Formula	Case	Functional	Remark	Result
a free-standing (001) film of 5 cation layers cut from tetragonal (P42/nmc) Hf0.5Zr0.5O2	indexed on a 3.6 × 3.6 × 5.2 Å cell, Hf and Zr in alternate planes, bare	r2SCAN+rVV10	not checked against measurements	average bond length d_avg in cation layer 1 from the surface (mean of both sides of the slab) 2.048 Å; average bond length d_avg in cation layer 2 from the surface (mean of both sides of the slab) 2.107 Å; average bond length d_avg in cation layer 3 from the surface (mean of both sides of the slab) 2.122 Å
a free-standing (111) film of 2 cation layers cut from polar orthorhombic (Pca21) HfO2	polar axis c, with 4 × (O replaced by 2 F) on each face per 45 Å² cell, faces named by its polarization as cut	r2SCAN+rVV10	not checked against measurements; the film left that phase as it relaxed, and what it became depends on the search; the phase may yet survive in DFT	mean nearest-neighbor cation–anion distance in cation layer 1 from the polarization's positive face 2.107 Å; mean nearest-neighbor cation–anion distance in cation layer 2 from the polarization's positive face 2.088 Å
free-standing (011) slab of polar orthorhombic (Pca21) ZrO₂ with 8 cation layers	polar along c, 1 N_O (positive face) and 1 F_O (negative face) per 38 Å² surface cell	r2SCAN+rVV10	not checked against measurements	mean nearest-neighbor cation–anion distance in cation layer 1 from the polarization's positive face 2.124 Å; mean nearest-neighbor cation–anion distance in cation layer 2 from the polarization's positive face 2.156 Å; mean nearest-neighbor cation–anion distance in cation layer 3 from the polarization's positive face 2.150 Å; mean nearest-neighbor cation–anion distance in cation layer 4 from the polarization's positive face 2.142 Å; mean nearest-neighbor cation–anion distance in cation layer 5 from the polarization's positive face 2.145 Å; mean nearest-neighbor cation–anion distance in cation layer 6 from the polarization's positive face 2.144 Å